DFT results

- non-crystalline Ir₃₅Ta₆₅, melt-quenched: PBEsol (remark: not fully relaxed; a learned potential made the glass) typical Ir–Ir nearest-neighbor distance 2.74 Å, typical separation between each Ir atom and its closest Ta atom 2.56 Å, typical Ta–Ta nearest-neighbor distance 2.77 Å